Computed values

With HSE06 hybrid DFT, we obtain for hexagonal Ag-Cu-Sn compound AgCuSn (#187) (remark: without LO-TO splitting) a highest optical phonon frequency at Γ of 170 cm^-1.
With GGA-PBEsol, we obtain for orthorhombic barium magnesium fluoride BaMgF4 (#36) (remark: without LO-TO splitting) a highest optical phonon frequency at Γ of 494 cm^-1.
Calculations on tetragonal V-Mo compound V7Mo (#139) with GGA-PBEsol (remark: without LO-TO splitting) yield a highest optical phonon frequency at Γ of 285 cm^-1.
With PET-OMAD-S (machine-learned potential), we obtain for Sn2Si3 (Imm2) (at 6 GPa) (remark: without LO-TO splitting) a highest optical phonon frequency at Γ of 493 cm^-1.
Calculations on Sr2Au3Si (R-3m) with GGA-PBEsol (remark: without LO-TO splitting) yield a highest optical phonon frequency at Γ of 200 cm^-1.
Calculations on tetragonal Ir-In compound IrIn6 (#123) with PET-MAD-S 1.6 (machine-learned potential) (remark: without LO-TO splitting) yield a highest optical phonon frequency at Γ of 164 cm^-1.
With MACE-MPA-0 (machine-learned potential), we obtain for monoclinic Cu2CdGeSeTe3 (#8) (remark: without LO-TO splitting) a highest optical phonon frequency at Γ of 210 cm^-1.
Calculations on Pt2RhAl (P4/mmm) with PET-OMat-S (machine-learned potential) (remark: without LO-TO splitting) yield a highest optical phonon frequency at Γ of 234 cm^-1.